LiTiCoH6 (F-43m)
functional: r2SCAN meta-GGA
magnetization M: 0.22 Bohr magnetons per atom

YMgZr (#59)
functional: r2SCAN meta-GGA
absorptive part of the interband relative permittivity at 0.5 eV: 50
absorptive part of the interband relative permittivity at 0.75 eV: 51
absorptive part of the interband relative permittivity at 1 eV: 51
absorptive part of the interband relative permittivity at 1.25 eV: 47
absorptive part of the interband relative permittivity at 1.5 eV: 35
absorptive part of the interband relative permittivity at 2 eV: 23

NiIr5Zn6 (#65)
functional: r2SCAN meta-GGA
NN Ir–Zn separation: 2.55 angstrom
NN Ni–Zn separation: 2.56 angstrom

Ti5MoGa2 (#115)
functional: r2SCAN meta-GGA
real dielectric function ε1(633 nm): -4.1
imaginary part of the dielectric function at 633 nm: 25

AgScZrSe4 (#74)
functional: r2SCAN+rVV10
bulk-to-shear modulus ratio: 3.60
P-wave velocity VP: 4.17 km/s
shear-wave speed cs: 1.88 km/s
mean sound speed: 2.12 km/s
ΘD: 216 K
amorphous limit of the lattice thermal conductivity: 0.52 W/(m·K)

C4H12F3FeN2O4S (#2)
functional: r2SCAN+rVV10
modulus of elasticity in shear: 15.3 GPa
modulus of elasticity: 39.3 GPa
Poisson coefficient: 0.28
mass per unit volume: 2.20 g/cc
B: 28.7 GPa
universal anisotropy: 0.82

TmAu3Al7 (#167)
functional: r2SCAN meta-GGA
reflectivity for light of wavelength 450 nm: 59 %
reflectivity for light of wavelength 550 nm: 58 %
reflectivity for light of wavelength 633 nm: 58 %
reflectivity for light of wavelength 650 nm: 58 %

Rb2MnCl6 (Fm-3m)
functional: r2SCAN+U+rVV10
T_MFA: 7.0 K
Weiss temperature θW: -21 K
spin-wave bandwidth: 2.4 meV
maximum magnon velocity: 1.8 km/s
experiment: Curie-Weiss temperature = -26 K (K2PtCl6 type)